Computed values

* (2,4-dimethylpentadienyl)(ethylcyclopentadienyl)ruthenium adsorbed on TiN(111), with a full layer of NH in the places of the next N, molecular adsorption, coverage 1.08 nm⁻²: r²SCAN+rVV10 (remark: an idealized termination) surface distortion energy 0.03 eV, adsorbate strain energy (distortion/interaction analysis) 0.03 eV, interaction term of the adsorption energy, with adsorbate and surface in their deformed geometries -0.88 eV, Ec^nl contribution to E_ads -0.71 eV
* aqueous-phase [Cu(C2H2O2S)(H2O)2]−, distorted T-shaped, singlet, ligand bound by 1 thiol S; ligand, in any protonation state: thioglycolate: B3LYP-D4/C-PCM with no outer waters maximum harmonic vibrational wavenumber 3825 cm-1
* gaseous SiHEt, name: ethylhydridosilicon: CCSD(T)//ωB97X-D3(BJ) (remark: not checked against measurements) vertical IP 8.55 eV, ionization energy (adiabatic) 8.11 eV, vertical detachment energy of the anion 0.83 eV
* a free-standing (100) film of 6 cation layers cut from polar orthorhombic (Pca21) ZrO2, polar axis c, with 2 × (O replaced by 2 F) on each face per 26 Å² cell: HSE06 on r²SCAN+rVV10 geometries (remark: this method missed its lab check; the k-mesh can miss a band edge) ionisation energy I from bulk Ev (mean of top and bottom faces) 10.24 eV
* gas-phase ion-pair formation e⁻ + MnMe(CO)2 → Mn(CO)2⁺ + CH3⁻ + e⁻: B2GP-PLYP-D3(BJ)//ωB97X-D3(BJ) (remark: not checked against measurements; spin-contaminated) thermochemical onset at 0 K 8.32 eV
* β-Si3N4(0001) with 6.0 NH2 and 6.0 NH per nm², C atom (in C5H13O2Si; bonded to 3 H and O; 2.1 Å above the adsorbate-free surface's top heavy atom) of the adsorbed product of the step N-H* + Si(nPr)(OMe)3 → N-Si(nPr)(OMe)2* + MeOH, coverage 0.67 per nm²: PBEsol ΔSCF on r²SCAN+rVV10 geometries (remark: its lab check passed, but had no case like this; the product may have lower forms) EB(C 1s) (adsorbate-free surface E_vac = 0, calibrated to one experimental line) 290.52 eV
* amorphous Al2O3 with 7.2 OH/nm², reaction B2H6 → B2H6* (in which its B-H bond parts), supercell area 1.11 nm², p_gas = 10 Pa: transition-state theory on optB88-vdW//r²SCAN+rVV10 (remark: r2SCAN+rVV10 missed its lab check on sticking probabilities; one patch of a glass that a learned potential made; other bonds change too; the slab has a lower form; with estimated vibrations) base-10 logarithm of the reverse rate coefficient in s⁻¹ at 250 °C 4.5
* perovskite SrTiO3, (001) film at +0.5% biaxial strain, space group Ima2, pseudocubic axes a ≤ b: PBEsol on r²SCAN+rVV10 geometries (remark: this method missed its lab check; its symmetry isn't settled) a-axis high-frequency permittivity ε∞ 6.12, electronic dielectric constant ε∞ along b 6.12, high-frequency dielectric constant along c 6.27
* amorphous InGaZnO4 of low density (4.75 g/cm³), O atom (of a hydroxyl; neighbours Zn at 2.00 Å (which has 3 O), In at 2.20 Å (5 O), In at 2.36 Å (6 O); H at 0.966 Å; 0.97 Å from the defect) at interstitial H (charge -1; as a hydroxyl; nearest metals Zn at 2.4 Å, In at 2.7 Å, In at 2.8 Å, Zn at 2.9 Å and In at 2.9 Å): LAK on r²SCAN geometries (remark: such values missed their lab check; a learned potential made the glass; metals trap two of the electrons, and in HSE06 such forms are almost never as stable as charge +1; includes a lasting rearrangement of the glass) C_Q(¹⁷O) -6.71 MHz, electric-field-gradient (EFG) asymmetry η 0.25
* elementary step HCOOH* → COOH* + H* on F-covered Mo(110) with 10.7 preadsorbed F atoms per nm², 1.12 nm² surface supercell: optB88-vdW//rev-vdW-DF2 (remark: the same calculation in rev-vdW-DF2 missed its lab check on clean surfaces' barriers; the layer rearranges into a higher form than its reference, and a lower one may exist; the layer has a lower arrangement that the search missed; the barrier may be too high, as the path starts above the reactants' lowest state) activation energy from the adsorbed reactant 0.51 eV, reverse reaction barrier with respect to separately adsorbed products 1.03 eV
* gas-phase dissociation GaMe2(SH)⁺ → GaMe(SH) + CH3⁺: ωB97M-V//ωB97X-D3(BJ) (remark: not checked against measurements) energy of dissociation at 0 K 3.99 eV
* brookite TiO2 with 1 Ti replaced by Te in a cell of 16 formula units, P1, fully optimized at zero pressure: HSE06 on r²SCAN+rVV10 geometries (remark: not checked against measurements; the brookite cell's phonons weren't tested) calculated bandgap energy 2.53 eV
* the gas-phase reaction Zn(NEtMe)2 + NH3 → Zn(NH2)(NEtMe) + HNEtMe: r²SCAN-D4//PBE0-D3(BJ) (remark: not checked against measurements; the saddle lies below the separated products; the barrier from the reactants' complex may be much higher) one-step activation enthalpy at 298 K relative to the separated reactants -7.7 kJ mol⁻¹
* reaction Al(CH3CH(CH2)CH3)2(CH3CH(CH3)O)* → Al(CH3CH(CH2)CH3)2* + CH3CH(CH3)O* on Al-terminated γ-TiAl(110): harmonic transition-state theory on RPBE//rev-vdW-DF2 log10(kf/s⁻¹) at 200 °C 6.2, log10(kf/s⁻¹) at 300 °C 7.4, log10(kf/s⁻¹) at 400 °C 8.3, log₁₀(k_−1/s⁻¹), reverse step, per site with θ = 1 for each reacting adsorbate, T = 300 °C 6.5, log10 of the reactive sticking coefficient at 300 °C -10.4
* GaMe3 adsorbed on Si0.5Ge0.5(100), with OH on each dimer's Si and H on its Ge, on alternate sides of the row, molecular adsorption, coverage 0.82 nm⁻²: r²SCAN+rVV10 (remark: one random arrangement of the alloy) Bader charge on the adsorbate (net, positive for electron loss) -0.02 e, vacuum level shift ΔE_vac due to adsorption 0.35 eV
* dissociative attachment of a free electron to SiFBr (gas phase, products SiBr⁻ and F): r²SCAN-D4//ωB97X-D3(BJ) (remark: not checked against measurements) thermochemical onset at 0 K 4.70 eV